First-principles data

Calculations on LuIr3Sn2 [Imma] with r2SCAN yield a density of 13.94 g/cm³, a cohesive energy of 5.69 eV/atom and a states at Fermi level of 0.187 per eV per atom. With r2SCAN, we obtain for Ni2Pt [Immm] a density of 14.04 g/cm³, an energy above competing phases of 15 meV/atom, a cohesive energy of 5.06 eV/atom and a states at Fermi level of 1.11 per eV per atom. Calculations on Ca3CdTe4O16 [P2] with r2SCAN yield a density of 5.05 g/cm³, an energy above competing phases of 2 meV/atom and a cohesive energy of 4.35 eV/atom. Calculations on W9Tc11Zn3Si37 [P4] with r2SCAN yield a density of 8.36 g/cm³, an energy above competing phases of 41 meV/atom, a cohesive energy of 5.68 eV/atom and a states at Fermi level of 0.20 per eV per atom. With r2SCAN, we obtain for La8ScTi3Ru4O24 [P-1] a density of 6.94 g/cm³, an energy above competing phases of 62 meV/atom, a cohesive energy of 6.64 eV/atom and a states at Fermi level of 0.13 per eV per atom. Calculations on LiNi5Zn2GeAs [R3m] with r2SCAN+rVV10 yield a density of 8.37 g/cm³, an energy above competing phases of 92 meV/atom, a cohesive energy of 3.93 eV/atom and a states at Fermi level of 0.53 per eV per atom. With r2SCAN, we obtain for Y2Mg7 [R3m] a density of 2.51 g/cm³, an energy above competing phases of 91 meV/atom and a states at Fermi level of 0.76 per eV per atom. Calculations on InMo3O6 [P-1] with r2SCAN yield a density of 5.76 g/cm³, an energy above competing phases of 110 meV/atom, a cohesive energy of 5.42 eV/atom and a states at Fermi level of 0.18 per eV per atom. With r2SCAN, we obtain for ZrFe6Sn6 [P6/mmm] a density of 8.50 g/cm³, a cohesive energy of 4.14 eV/atom and a states at Fermi level of 0.231 per eV per atom. With r2SCAN, we obtain for WIr8Hg [I4/mmm] a density of 21.30 g/cm³, a cohesive energy of 6.60 eV/atom and a states at Fermi level of 0.611 per eV per atom. With r2SCAN, we obtain for TaW2Au [P4/nmm] a density of 18.61 g/cm³, a cohesive energy of 6.86 eV/atom and a states at Fermi level of 0.647 per eV per atom. Calculations on Ta15CuB16 [Pmm2] (spin-paired calculation) with r2SCAN yield a density of 13.74 g/cm³, a cohesive energy of 7.72 eV/atom and a states at Fermi level of 0.273 per eV per atom. Calculations on MoTe2O7 [Pmn21] with r2SCAN+rVV10 yield a density of 4.98 g/cm³, an energy above competing phases of 40 meV/atom and a cohesive energy of 4.57 eV/atom. Calculations on FeNb2O3 [P4/mmm] with PBEsol yield a density of 6.97 g/cm³, an energy above competing phases of 221 meV/atom and a states at Fermi level of 0.47 per eV per atom. With r2SCAN, we obtain for Mn3NiGe3 [Pnma] a density of 6.88 g/cm³, an energy above competing phases of 52 meV/atom, a cohesive energy of 3.89 eV/atom and a states at Fermi level of 0.44 per eV per atom. With r2SCAN+rVV10, we obtain for Sn(SO4)(SeO4) [P-3] a density of 4.11 g/cm³, an energy above competing phases of 31 meV/atom and a cohesive energy of 4.12 eV/atom. Calculations on bixbyite Al2O3 [Ia-3] with PBEsol yield a density of 3.83 g/cm³ and an energy above competing phases of 35 meV/atom. When Al2O3 (phase not stated) is measured, the density is 3.9 g/cm³ (fiber). Calculations on Na2AgSb [Cmcm] with r2SCAN+rVV10 yield a density of 4.48 g/cm³, an energy above competing phases of -31 meV/atom and a cohesive energy of 2.48 eV/atom. Calculations on Cs4Co2W2N7 [P-1] with r2SCAN yield a density of 5.59 g/cm³, an energy above competing phases of 100 meV/atom and a cohesive energy of 4.50 eV/atom. Calculations on ordered WTeSe0.5S0.5 [P-1] with r2SCAN+rVV10 yield a density of 8.74 g/cm³, a cohesive energy of 5.01 eV/atom and a states at Fermi level of 0.294 per eV per atom. With r2SCAN, we obtain for Ca3Fe2Te2O12 [I41/acd] a density of 4.49 g/cm³, an energy above competing phases of 54 meV/atom and a cohesive energy of 4.87 eV/atom. With r2SCAN, we obtain for PbLu6Y5O18 [Pm] a density of 7.53 g/cm³ and a cohesive energy of 6.90 eV/atom. With r2SCAN, we obtain for Zr2TcFe [Fm-3m] a density of 8.28 g/cm³, a cohesive energy of 5.78 eV/atom and a states at Fermi level of 0.567 per eV per atom. Calculations on ordered LiMg0.5Zn0.5Sb [P-4m2] with r2SCAN+rVV10 yield a density of 4.26 g/cm³, an energy above competing phases of 23 meV/atom and a cohesive energy of 2.59 eV/atom.